Relaxed structures from a DFT study of As on Ga's site near the interface of HfO2 on GaAs(110)

They can include metastable forms and reference structures, such as a clean host or a free molecule. Learned potentials proposed many of the starting structures, and made any amorphous part.

A periodic cell (As97Ga95H8Hf78O156), relaxed in HSE06:
434
Lattice="11.3358 12.0234 0 -11.3358 12.0234 0 -0.0142 0.5917 27.5038" pbc="T T T"
As -4.307 12.154 0.01
As 7.03 12.155 0.015
Ga -3.138 14.308 0.117
Ga 8.212 14.308 0.111
As -10.081 12.167 0.296
As -4.441 16.41 0.292
As 6.905 16.412 0.29
As 1.378 4.155 0.42
Ga -8.503 14.126 0.418
As 1.319 16.049 0.44
Ga -2.7 10.368 0.52
Ga 8.683 10.39 0.471
As 1.266 12.051 0.466
Ga 2.815 14.048 0.478
Ga -2.826 6.18 0.632
Ga -8.681 10.173 0.565
As 2.876 10.183 0.592
Ga -2.881 18.243 0.646
Ga 2.693 6.176 0.697
As 1.333 8.227 0.731
As -4.035 8.312 0.67
As 7.274 8.369 0.668
As 1.285 20.11 0.716
Ga 2.621 18.048 0.796
As -1.503 2.21 2.179
Ga -5.508 12.236 2.207
Ga 5.84 12.24 2.22
As -1.536 14.217 2.207
Ga 0.023 0.251 2.394
Ga -0.004 4.128 2.432
As -7.04 10.263 2.375
As -7.05 14.175 2.412
As 4.299 14.171 2.431
Ga -5.69 16.231 2.413
Ga 5.665 16.226 2.415
As 4.313 6.253 2.488
Ga -5.661 8.255 2.52
Ga 5.673 8.285 2.546
Ga -0.024 12.263 2.511
Ga -0.048 16.132 2.46
As 4.304 18.244 2.51
As -1.379 22.296 2.545
As -1.365 6.177 2.555
As -1.412 10.263 2.585
As 4.244 10.299 2.611
As -1.404 18.19 2.56
Ga -0.068 8.248 2.702
Ga -0.09 20.243 2.699
Ga -2.84 14.203 4.315
Ga 8.527 14.208 4.292
As 1.461 4.179 4.402
Ga -8.476 10.261 4.406
As -4.274 12.216 4.358
As 7.081 12.216 4.362
As -9.91 12.258 4.427
Ga -8.425 14.207 4.443
As -4.273 16.2 4.423
As 1.444 16.199 4.412
As 7.084 16.196 4.42
Ga -2.856 6.181 4.501
Ga 2.853 6.209 4.479
As -4.247 8.209 4.508
As 7.101 8.231 4.52
Ga -2.866 10.236 4.534
Ga 8.505 10.245 4.508
As 1.404 12.275 4.509
Ga 2.907 14.212 4.459
Ga -2.874 18.202 4.511
Ga 2.844 18.225 4.494
As 1.443 8.217 4.59
Ga 2.794 10.263 4.585
As 1.461 20.252 4.554
As -1.411 2.199 6.336
Ga 0.026 4.192 6.395
As -7.089 10.223 6.432
Ga -5.659 12.214 6.381
Ga 5.69 12.221 6.389
As -1.434 14.232 6.356
Ga 0.015 16.215 6.406
Ga 5.686 16.211 6.449
Ga 0.02 0.208 6.455
As -1.412 6.19 6.476
As 4.272 6.204 6.484
Ga -5.674 8.216 6.49
Ga 5.672 8.219 6.504
As -1.406 10.217 6.509
As 4.262 10.229 6.521
Ga -0.013 12.242 6.514
As -7.072 14.211 6.476
As 4.271 14.213 6.483
Ga -5.662 16.211 6.453
As -1.407 18.223 6.47
As 4.271 18.218 6.489
Ga 0.013 20.232 6.532
As -1.389 22.243 6.492
Ga -0.007 8.202 6.559
As 1.455 4.204 8.382
Ga -8.504 10.224 8.449
As -4.231 12.198 8.371
As 7.119 12.202 8.374
Ga -2.839 14.223 8.371
Ga 8.518 14.222 8.358
As 1.452 16.223 8.386
Ga -2.836 6.196 8.473
Ga 2.863 6.206 8.502
As -4.248 8.215 8.483
As 1.439 8.197 8.53
As 7.098 8.217 8.491
Ga -2.804 10.2 8.521
Ga 2.827 10.226 8.509
Ga 8.545 10.203 8.507
As -9.929 12.218 8.492
As 1.4 12.22 8.527
Ga -8.495 14.203 8.476
Ga 2.84 14.201 8.483
As -4.257 16.222 8.459
As 7.085 16.213 8.459
Ga -2.829 18.222 8.47
Ga 2.863 18.223 8.503
As 1.445 20.218 8.512
As -1.357 2.218 10.334
Ga -5.668 12.2 10.347
Ga 5.676 12.201 10.349
As -1.366 14.238 10.34
Ga 0.064 4.213 10.369
Ga -5.714 16.212 10.45
Ga 0.06 16.23 10.372
As -1.41 6.182 10.461
As 4.258 6.222 10.528
Ga -5.693 8.243 10.467
Ga 0.048 8.15 10.547
Ga 5.649 8.244 10.473
As -7.14 10.228 10.472
As -1.346 10.169 10.524
As 4.203 10.23 10.51
Ga -11.314 12.219 10.547
As -7.1 14.19 10.487
As 4.237 14.186 10.492
Ga 5.625 16.207 10.45
As -1.403 18.205 10.456
As 4.259 18.239 10.526
Ga 0.054 20.175 10.531
As -1.337 22.195 10.512
Ga 0.012 12.218 10.573
As -4.054 12.19 12.2
As 7.292 12.193 12.198
As 1.527 4.176 12.33
Ga -2.844 14.309 12.256
Ga 8.498 14.313 12.252
As 1.525 16.196 12.33
Ga -2.955 6.216 12.367
As -4.309 16.223 12.441
As 7.023 16.221 12.447
Ga -2.947 18.238 12.361
As -4.315 8.233 12.468
As 7.033 8.233 12.466
Ga -2.771 10.124 12.51
Ga 8.575 10.125 12.502
Ga -8.601 10.213 12.495
Ga 2.733 10.215 12.519
As 1.454 8.117 12.58
As -9.97 12.237 12.64
Ga -8.426 14.159 12.588
Ga 2.903 14.155 12.589
As 1.456 20.141 12.565
Ga 2.973 6.147 12.66
As 1.358 12.236 12.663
Ga 2.97 18.168 12.651
Ga -5.657 12.104 13.925
Ga 5.688 12.106 13.923
As -1.314 2.343 14.198
Ga -0.002 4.501 14.154
As -1.323 14.363 14.203
Ga -0.004 16.512 14.154
As -1.664 6.24 14.412
Ga -0.157 8.196 14.424
As -7.175 10.236 14.404
As 4.175 10.234 14.41
As -1.654 18.262 14.402
Ga -0.148 20.214 14.417
Ga -5.699 8.243 14.518
Ga 5.655 8.246 14.518
Ga -5.632 16.179 14.534
Ga 5.685 16.181 14.537
Ga -0.216 12.235 14.646
Ga 11.129 12.233 14.623
As -6.986 14.086 14.563
As 4.345 14.081 14.562
As -1.543 10.196 14.685
As -1.532 22.219 14.677
As 4.308 6.181 14.754
As 4.284 18.203 14.754
H -2.365 14.436 15.297
H 8.977 14.425 15.292
O 1.172 5.061 15.425
O 1.162 17.053 15.44
O -4.851 11.685 15.587
O 6.507 11.7 15.578
H -4.746 8.457 15.742
H 6.609 8.469 15.738
O -4.299 16.141 15.954
O 7.006 16.144 15.97
O 0.411 8.023 16.31
O 0.417 20.028 16.301
O 0.087 0.729 16.5
O 0.085 12.757 16.524
Hf -6.959 11.937 16.614
Hf 4.374 11.942 16.602
Hf -3.015 5.602 16.734
Hf -2.992 17.632 16.731
Hf 1.587 6.264 16.818
Hf 1.579 18.268 16.822
O -2.672 7.892 17.212
O -2.661 19.929 17.206
O -2.283 3.807 17.308
Hf -1.09 9.061 17.328
O -2.273 15.832 17.321
Hf -1.073 21.098 17.319
O -4.806 6.292 17.449
Hf -4.097 11.609 17.369
Hf 7.238 11.603 17.366
O -4.781 18.315 17.422
O -8.575 10.761 17.473
O 2.743 10.766 17.474
O -8.253 13.222 17.458
O -5.467 13.212 17.463
O 3.089 13.217 17.484
O 5.859 13.21 17.458
Hf -0.951 2.314 17.644
O 3.26 7.505 17.608
Hf -4.405 14.887 17.619
Hf 6.923 14.88 17.632
O 3.253 19.5 17.636
O 2.903 4.932 17.715
O 5.376 10.5 17.709
O -2.79 13.324 17.696
O 8.52 13.33 17.694
Hf -0.937 14.358 17.673
O 2.893 16.931 17.726
O -5.947 10.508 17.759
O -2.357 10.644 17.814
O 8.989 10.662 17.833
O -6.24 15.797 17.831
O 5.092 15.801 17.883
O 0.251 5.556 18.039
Hf 4.657 5.946 17.997
Hf -10.037 12.187 18.048
Hf 4.64 17.949 18.037
Hf 1.303 12.201 18.067
O 0.252 17.556 18.051
O 1.074 2.454 18.203
O 1.091 14.475 18.225
Hf 3.736 9.31 18.448
Hf -8.125 15.049 18.372
Hf 3.208 15.038 18.401
Hf -7.613 9.297 18.462
O 0.132 22.413 18.61
O -2.613 5.954 18.731
O 0.067 10.425 18.669
O -2.591 17.985 18.723
Hf -3.902 7.573 18.921
Hf -3.89 19.604 18.909
O -0.675 19.964 19.036
O -0.69 7.951 19.055
O 10.805 12.931 19.113
O -0.515 12.953 19.147
O -6.05 7.75 19.235
O 5.305 7.761 19.195
O -4.08 11.786 19.474
O 7.212 11.784 19.471
Hf -0.781 5.936 19.626
Hf -2.01 11.693 19.586
Hf 9.289 11.707 19.627
Hf -0.769 17.968 19.639
O -0.918 3.46 19.658
O -4.169 15.235 19.654
O 7.148 15.239 19.668
O -0.892 15.465 19.688
O 2.181 9.094 19.841
O -3.646 9.273 19.897
O 7.738 9.269 19.907
O 2.19 21.079 19.859
O 2.252 3.736 20.041
O -9.405 12.692 19.978
O 1.924 12.688 20.008
O -6.996 14.167 20.031
O -6.366 17.232 19.953
O 4.882 17.241 20.024
O 4.375 14.106 20.054
O 2.27 15.727 20.083
O -7.115 10.358 20.201
O 4.251 10.448 20.184
Hf 0.199 21.184 20.343
Hf 0.711 2.402 20.426
Hf 0.185 9.17 20.366
Hf 0.73 14.395 20.476
Hf -5.055 10.49 20.639
Hf 6.351 10.473 20.708
O -4.081 6.816 20.813
O -4.073 18.8 20.776
Hf -2.556 3.407 20.918
O 8.949 13.303 20.945
Hf -2.547 15.414 20.921
O 0.661 6.366 21.031
O -2.413 13.275 20.958
Hf 5.534 15.441 21.006
Hf -5.8 15.468 20.958
O 0.694 18.362 21.045
O -1.132 22.626 21.043
O -1.194 10.614 21.085
Hf 3.603 12.465 21.121
O -1.927 5.296 21.217
Hf 5.289 6.777 21.232
Hf -7.854 12.625 21.238
O -1.914 17.302 21.216
Hf 5.271 18.84 21.243
O 3.302 7.002 21.279
Hf 2.274 5.155 21.533
O 3.302 19.076 21.485
O -5.922 12.107 21.599
Hf 2.292 17.162 21.576
O -1.232 20.064 21.647
O -1.276 8.056 21.659
Hf 3.154 9.08 21.71
Hf -8.201 9.161 21.738
O 5.337 8.813 21.802
O 5.456 11.993 21.793
O -6.047 8.835 21.879
O 0.154 1.287 22.079
O 0.879 3.694 22.091
O 0.951 15.67 22.142
O -4.095 16.32 22.11
O 7.22 16.377 22.107
O 1.166 8.868 22.221
O 7.75 10.993 22.231
O 0.126 13.33 22.175
O -7.223 16.304 22.234
O 1.16 20.928 22.218
O -3.792 10.885 22.329
O 4.081 16.203 22.271
O 2.985 10.961 22.495
Hf -3.172 6.248 22.572
O -8.278 11.061 22.555
O -8.454 13.9 22.58
Hf -3.159 18.283 22.553
Hf -2.16 9.563 22.714
O 3.136 13.569 22.698
O -5.429 14.336 22.706
O 5.992 14.346 22.723
Hf -2.1 21.598 22.698
O -2.025 2.986 22.835
Hf -1.729 12.88 22.848
Hf 9.651 12.9 22.848
O -1.99 14.999 22.853
Hf 0.175 7.218 23.024
Hf 0.208 19.264 23.046
O -5.414 18.473 23.139
O -5.482 6.501 23.175
O -3.574 20.278 23.194
O 1.783 5.899 23.344
O -3.617 8.266 23.302
Hf -5.109 12.277 23.396
O 1.767 17.895 23.387
O -1.371 6.051 23.612
Hf 6.353 12.2 23.556
O -1.351 18.089 23.622
Hf 0.936 2.435 23.726
O 3.63 8.408 23.702
O -1.344 11.125 23.804
O -1.248 23.163 23.778
Hf -5.547 8.646 23.914
Hf 5.804 8.588 23.895
Hf 0.69 14.557 23.865
O -7.805 8.838 23.953
O -3.464 13.165 24.031
Hf 4.252 15.024 23.984
Hf -7.124 15.072 23.959
Hf -3.735 15.202 24.001
Hf 7.604 15.21 24
O 7.974 13.184 24.106
O -1.126 8.593 24.166
O -1.075 20.62 24.164
O -5.804 10.602 24.296
Hf 3.154 11.876 24.273
O 6.09 10.45 24.356
O -3.531 5.325 24.48
O -6.767 12.977 24.482
O -3.517 17.342 24.462
O -0.621 1.458 24.595
Hf -7.935 11.376 24.551
O 4.759 12.999 24.617
O -9.617 12.448 24.663
O -0.85 13.47 24.691
O 2.368 15.256 24.72
O 2.408 3.259 24.808
O 4.008 5.055 24.815
O 1.455 12.676 24.752
O 4.002 17.035 24.824
O 0.184 4.275 24.899
O -5.413 15.548 24.999
O 5.936 15.571 25.024
O 0.113 16.28 24.956
O 0.859 7.321 25.102
Hf -5.502 17.689 25.192
Hf 5.816 17.701 25.194
O 0.884 19.305 25.164
Hf 2.038 5.319 25.262
O 0.866 9.95 25.312
Hf 2.035 17.28 25.289
O 0.959 21.908 25.335
Hf -1.524 5.106 25.386
Hf 2.561 8.668 25.371
O 3.504 10.379 25.444
Hf -0.207 11.688 25.448
Hf -1.598 17.186 25.404
Hf -0.033 23.718 25.382
O -5.637 7.619 25.562
O 5.84 7.58 25.563
Hf 2.54 20.567 25.675
O -2.512 3.395 25.806
O -2.548 15.438 25.805
Hf -0.6 8.588 26.046
Hf -0.607 20.631 26.066
O 3.109 6.964 26.336
O -7.926 10.32 26.313
O 3.102 18.793 26.421
O -1.588 6.803 26.577
O -1.41 10.411 26.621
O -1.645 18.873 26.58
O -1.337 22.474 26.591
H 3.789 14.581 26.76
H -7.45 14.677 26.772
H -4.94 8.863 26.973
H 6.371 8.912 26.969

A periodic cell (As97Ga95H8Hf78O156, charge -1, net moment 1 μB), relaxed in HSE06:
434
Lattice="11.3358 12.0234 0 -11.3358 12.0234 0 -0.0142 0.5917 27.5038" pbc="T T T"
Ga -3.128 14.312 0.105
Ga 8.184 14.287 0.065
As -10.073 12.176 0.292
As 1.161 12.2 0.281
As -4.435 16.426 0.274
As 6.898 16.403 0.281
As 1.402 4.126 0.414
As 2.944 9.976 0.373
Ga -2.562 10.357 0.448
Ga -8.485 14.112 0.404
Ga 2.74 14.111 0.391
As 1.3 16.132 0.449
Ga 8.691 10.365 0.455
As -3.974 8.332 0.639
Ga -8.674 10.196 0.569
Ga 2.711 6.145 0.692
Ga -2.845 6.166 0.665
As 1.349 8.174 0.689
As 7.312 8.335 0.669
Ga -2.851 18.23 0.679
As 1.294 20.148 0.724
Ga 2.627 18.094 0.804
As -1.517 2.196 2.147
Ga 5.783 12.184 2.134
Ga -5.459 12.212 2.182
As -1.54 14.229 2.202
As 4.269 14.144 2.349
Ga 0.032 0.254 2.385
Ga 0 4.109 2.406
As 4.302 10.159 2.412
As -7.013 10.261 2.365
Ga 0.01 12.293 2.391
As -7.013 14.151 2.388
Ga -5.667 16.215 2.402
Ga 5.651 16.197 2.398
As -1.34 6.174 2.546
As 4.328 6.223 2.486
Ga -5.623 8.259 2.495
Ga -0.042 16.132 2.465
As 4.331 18.249 2.498
As -1.378 22.304 2.538
Ga 5.748 8.209 2.552
As -1.37 10.284 2.56
As -1.381 18.189 2.587
Ga -0.054 8.264 2.665
Ga -0.084 20.253 2.7
As -4.252 12.213 4.349
As 7.057 12.199 4.289
Ga -2.823 14.208 4.311
Ga 8.516 14.189 4.259
As 1.467 4.154 4.383
Ga 2.828 10.239 4.417
Ga -8.455 10.255 4.397
As -9.897 12.25 4.418
As 1.424 12.254 4.418
Ga -8.4 14.191 4.42
Ga 2.924 14.191 4.413
As -4.262 16.195 4.425
As 1.47 16.189 4.401
As 7.085 16.186 4.398
Ga -2.843 6.17 4.486
Ga 2.862 6.186 4.463
As -4.22 8.209 4.49
As 1.461 8.201 4.548
As 7.142 8.205 4.535
Ga -2.84 10.239 4.505
Ga 8.506 10.245 4.496
Ga -2.844 18.183 4.535
Ga 2.862 18.224 4.48
As 1.475 20.251 4.551
As -1.415 2.183 6.31
Ga 5.694 12.207 6.341
As -1.405 14.219 6.341
Ga 0.032 0.201 6.447
Ga 0.032 4.172 6.377
As -7.074 10.218 6.428
As 4.256 10.219 6.416
Ga -5.642 12.208 6.37
As 4.28 14.203 6.448
Ga -5.652 16.205 6.45
Ga 0.048 16.201 6.402
Ga 5.695 16.204 6.434
As -1.397 6.179 6.46
As 4.276 6.194 6.473
Ga -5.654 8.212 6.473
Ga 0.012 8.194 6.526
Ga 5.675 8.213 6.484
As -1.385 10.21 6.484
Ga 0.024 12.225 6.453
As -7.06 14.202 6.466
As -1.378 18.206 6.484
As 4.285 18.217 6.479
Ga 0.026 20.229 6.53
As -1.383 22.24 6.482
As 7.116 12.191 8.343
Ga 8.52 14.21 8.339
As 1.459 4.192 8.37
Ga -8.491 10.219 8.448
Ga 2.84 10.22 8.439
As -4.216 12.194 8.363
Ga -2.814 14.215 8.359
As 1.475 16.216 8.385
As 7.093 16.208 8.447
Ga -2.822 6.19 8.462
Ga 2.868 6.196 8.488
As -4.233 8.211 8.471
As 1.448 8.191 8.505
As 7.102 8.211 8.475
Ga -2.785 10.197 8.502
Ga 8.551 10.197 8.498
As -9.921 12.211 8.488
As 1.413 12.213 8.489
Ga -8.485 14.194 8.469
Ga 2.859 14.192 8.46
As -4.243 16.211 8.456
Ga -2.817 18.215 8.471
Ga 2.879 18.222 8.498
As 1.454 20.215 8.515
As -1.353 2.209 10.318
Ga -5.656 12.195 10.343
Ga 5.681 12.192 10.33
As -1.352 14.235 10.336
Ga 0.069 4.204 10.363
Ga -5.703 16.203 10.45
Ga 0.075 16.227 10.37
Ga 5.635 16.204 10.446
As -1.399 6.179 10.454
As 4.263 6.213 10.514
Ga 0.06 8.15 10.533
Ga -5.678 8.241 10.461
Ga 5.653 8.239 10.455
As -7.131 10.224 10.475
As -1.334 10.168 10.511
As 4.203 10.223 10.462
As -7.095 14.182 10.485
As 4.246 14.18 10.476
As -1.395 18.201 10.461
As 4.268 18.239 10.526
Ga 0.063 20.172 10.539
As -1.334 22.188 10.511
Ga 0.029 24.235 10.548
Ga 0.03 12.215 10.554
As -4.045 12.191 12.199
As 7.295 12.189 12.183
Ga 8.511 14.305 12.244
As 1.528 4.173 12.328
Ga -2.829 14.306 12.258
As 1.532 16.195 12.332
Ga -2.943 6.211 12.369
As -4.307 16.215 12.449
As 7.034 16.215 12.443
Ga -2.946 18.233 12.366
As -4.3 8.232 12.462
As 7.031 8.227 12.452
Ga -2.757 10.127 12.506
Ga 8.573 10.121 12.503
Ga -8.591 10.213 12.509
Ga 2.747 10.218 12.497
Ga 2.975 6.146 12.645
As 1.458 8.12 12.573
Ga 2.914 14.149 12.581
Ga -8.428 14.153 12.589
As 1.453 20.144 12.585
As -9.975 12.231 12.652
As 1.362 12.234 12.657
Ga 2.975 18.171 12.659
Ga -5.638 12.106 13.938
Ga 5.72 12.103 13.937
As -1.311 2.346 14.195
Ga 0.004 4.501 14.162
As -1.313 14.366 14.21
Ga -0.001 16.522 14.158
As -1.666 6.233 14.424
Ga -0.157 8.192 14.428
As -7.156 10.239 14.413
As 4.19 10.237 14.389
As -1.667 18.259 14.416
Ga -0.164 20.213 14.442
Ga -5.685 8.239 14.517
Ga 5.649 8.236 14.504
As 4.358 14.074 14.55
Ga -5.645 16.183 14.546
Ga 5.696 16.175 14.54
Ga 11.114 12.233 14.647
As -6.986 14.079 14.565
As 4.289 6.182 14.743
As -1.536 10.196 14.687
Ga -0.208 12.238 14.672
As -1.555 22.223 14.695
As 4.3 18.2 14.753
H -2.36 14.446 15.3
H 8.977 14.446 15.284
O 1.174 5.078 15.43
O 1.179 17.081 15.423
O -4.815 11.706 15.589
O 6.537 11.708 15.59
H 6.625 8.437 15.707
H -4.725 8.451 15.735
O -4.331 16.15 15.98
O 7.001 16.133 15.985
O 0.406 8.029 16.316
O 0.392 20.019 16.314
O 0.056 0.705 16.528
O 0.087 12.757 16.548
Hf 4.368 11.941 16.602
Hf -6.976 11.954 16.634
Hf -3.014 5.577 16.762
Hf 1.59 6.278 16.827
Hf -3.022 17.646 16.754
Hf 1.564 18.272 16.835
O -2.671 7.881 17.229
O -2.704 19.956 17.229
O -2.287 3.785 17.334
Hf -1.095 9.061 17.343
O -2.295 15.833 17.329
Hf -1.088 21.124 17.348
Hf -4.108 11.6 17.384
Hf 7.235 11.598 17.4
O -4.807 6.276 17.47
O -8.55 10.765 17.488
O 2.753 10.775 17.491
O -8.281 13.223 17.48
O -5.473 13.212 17.476
O 3.075 13.227 17.47
O 5.821 13.2 17.466
O -4.814 18.328 17.453
O 3.264 7.522 17.622
Hf -4.423 14.892 17.647
O 3.252 19.498 17.634
Hf -1 2.242 17.709
O 2.888 4.933 17.735
O -5.938 10.509 17.747
O 5.367 10.469 17.656
O 8.448 13.331 17.68
Hf -0.948 14.368 17.712
Hf 6.895 14.869 17.654
O 2.872 16.931 17.746
O -2.356 10.651 17.833
O -2.787 13.325 17.751
O -6.26 15.791 17.88
O 5.063 15.803 17.886
Hf 4.638 5.949 18.05
O 8.978 10.671 17.972
O 0.22 17.534 18.032
Hf 4.629 17.942 18.049
O 0.251 5.587 18.051
Hf -10.078 12.135 18.087
Hf 1.313 12.206 18.093
O 1.084 14.478 18.245
O 1.02 2.399 18.257
Hf -8.168 15.042 18.402
Hf 3.199 15.032 18.417
Hf -7.595 9.293 18.471
Hf 3.768 9.328 18.472
O 0.24 22.313 18.532
O 0.095 10.411 18.655
O -2.616 17.992 18.728
O -2.62 5.939 18.763
Hf -3.904 7.57 18.933
Hf -3.913 19.629 18.931
O -0.725 19.945 19.033
O -0.712 7.953 19.08
O -6.053 7.746 19.244
O 5.281 7.785 19.229
O 10.723 12.838 19.16
O -0.5 12.942 19.181
O -4.1 11.798 19.492
O 7.07 11.805 19.498
Hf -0.784 5.922 19.647
Hf -2.035 11.722 19.604
Hf -0.787 17.956 19.63
O -0.94 3.466 19.682
O -4.177 15.242 19.679
O 7.111 15.261 19.68
O -0.909 15.452 19.693
Hf 9.143 11.66 19.846
O 2.217 9.138 19.863
O -3.673 9.283 19.884
O 2.24 21.052 19.875
O 7.681 9.284 19.973
O -9.438 12.66 20.013
O 1.983 12.715 20.036
O -7.021 14.177 20.049
O -6.381 17.252 19.989
O 4.855 17.257 20.041
O 2.199 3.72 20.061
O 4.414 14.074 20.08
O 2.286 15.714 20.105
O -7.094 10.369 20.209
O 4.338 10.581 20.179
Hf 0.242 21.114 20.33
Hf 0.183 9.185 20.356
Hf 0.652 2.359 20.467
Hf 0.737 14.383 20.497
Hf -5.051 10.5 20.672
O -4.075 6.843 20.84
O -4.113 18.769 20.764
Hf -2.598 3.444 20.929
Hf 6.371 10.526 20.851
O 8.932 13.401 20.939
Hf -2.551 15.42 20.949
O 0.643 6.375 21.046
O -2.44 13.288 20.985
Hf -5.817 15.485 20.969
O 0.697 18.414 20.997
O -0.99 22.553 21.013
O -1.21 10.605 21.071
Hf 3.687 12.43 21.128
Hf 5.487 15.464 21.06
Hf -7.868 12.632 21.249
O -1.915 17.307 21.22
O -1.925 5.315 21.272
Hf 5.262 6.816 21.27
O 3.269 6.986 21.26
Hf 5.272 18.848 21.256
Hf 2.235 5.143 21.544
O 3.312 19.085 21.522
O -5.929 12.118 21.625
Hf 2.274 17.179 21.578
O -1.299 8.063 21.713
O -1.238 20.051 21.669
O 5.289 8.857 21.846
Hf 3.105 9.067 21.758
Hf -8.188 9.165 21.76
O -6.027 8.848 21.899
O 8.091 11.169 21.901
O 0.052 1.291 22.125
O 0.833 3.683 22.108
O 0.897 15.711 22.118
O -4.112 16.332 22.127
O 7.165 16.398 22.1
O 1.125 8.869 22.195
O 0.074 13.371 22.189
O -7.255 16.309 22.241
O 1.182 20.914 22.23
O 5.427 11.751 22.284
O 4.01 16.216 22.293
O -3.766 10.914 22.363
O 2.775 10.974 22.356
Hf -3.169 18.312 22.546
Hf -3.168 6.284 22.601
O -8.28 11.068 22.574
O -8.49 13.899 22.584
O 3.177 13.482 22.737
O -5.463 14.357 22.724
Hf -2.108 21.614 22.696
Hf -2.127 9.588 22.758
O 5.85 14.389 22.768
O -2.119 2.993 22.877
Hf -1.769 12.883 22.884
Hf 9.505 12.899 22.883
O -1.989 15.027 22.894
Hf 0.195 7.261 23.058
Hf 0.184 19.287 23.052
O -3.596 20.275 23.061
O -5.479 6.532 23.194
O -5.448 18.547 23.175
O 1.718 5.882 23.359
O -3.582 8.297 23.376
Hf -5.134 12.298 23.421
O 1.716 17.913 23.377
O -1.382 18.11 23.637
Hf 0.865 2.439 23.75
O -1.386 6.137 23.687
O 3.528 8.285 23.674
O -1.271 11.147 23.794
O -1.254 23.179 23.78
Hf -5.539 8.665 23.939
Hf 5.793 8.758 23.936
Hf 0.553 14.666 23.875
O -7.792 8.838 23.964
O -3.498 13.202 24.048
Hf 4.172 15.004 24.04
Hf -7.164 15.091 23.964
Hf -3.774 15.24 24.013
Hf 7.474 15.195 23.962
Hf 6.154 12.042 24.148
O 7.795 13.16 24.101
O -0.994 8.691 24.22
Hf 2.992 11.812 24.164
O -1.086 20.636 24.18
O -5.821 10.622 24.311
O 6.98 10.302 24.375
O -3.57 5.302 24.465
O -6.793 13.002 24.504
O -3.566 17.398 24.469
O -0.704 1.469 24.628
Hf -7.973 11.414 24.561
O 2.268 15.363 24.64
O -9.655 12.493 24.659
O 1.442 12.9 24.692
O -0.909 13.466 24.725
O 2.364 3.292 24.8
O 3.974 5.079 24.78
O 4.366 10.327 24.763
O 4.509 13.026 24.837
O 3.964 17.071 24.831
O 0.136 4.29 24.925
O -5.452 15.615 24.998
O 0.045 16.356 25.012
O 1.003 7.495 25.12
O 1.546 10.356 25.116
O 5.868 15.576 25.077
Hf 5.777 17.712 25.195
Hf -5.557 17.772 25.157
O 0.89 19.34 25.171
Hf 2.04 5.362 25.269
Hf 1.997 17.335 25.293
O 0.969 21.94 25.329
Hf -1.59 5.057 25.379
Hf -0.07 11.759 25.417
Hf -1.668 17.242 25.425
Hf -0.066 23.736 25.367
Hf 2.872 8.786 25.459
O -5.639 7.631 25.582
O 5.712 7.682 25.558
Hf 2.547 20.596 25.679
O -2.579 3.352 25.786
O -2.588 15.468 25.795
Hf -0.541 8.448 26.1
Hf -0.596 20.656 26.069
O -7.922 10.351 26.317
O 3.153 6.936 26.351
O 3.108 18.832 26.433
O -1.579 6.778 26.578
O -1.188 10.354 26.584
O -1.642 18.916 26.604
O -1.323 22.494 26.602
H -7.446 14.67 26.744
H 3.744 14.783 26.699
H -4.882 8.851 26.945
H 6.401 8.826 26.98
As -4.252 12.716 27.485
As 7.024 12.703 27.45
